Computed values

Crystal & Space group & Case & Functional & Remark & Result \\
\hline
Na-doped SnO (10^17.2 cm⁻³) grown at 450 °C with an anion share of 1 & - & - & VASP (PBEsol with hybrid band edges) & an upper limit & log10 of the compensating charge per cm³ 12 \\
LiPbCl3 & R3c & - & r2SCAN+rVV10 & - & energy of formation -1.69 eV/atom \\
monoclinic W$_2$BiKO$_8$ & C2/c, no. 15 & Nb-on-W substitution (Nb$_\text{W}$) & r2SCAN, against HSE06's band edges & - & defect's classical barrier to capture 0.58 eV \\
monoclinic TcVO$_6$ & C2, no. 5 & - & DFT-HSE06 & - & calculated band gap 2.67 eV \\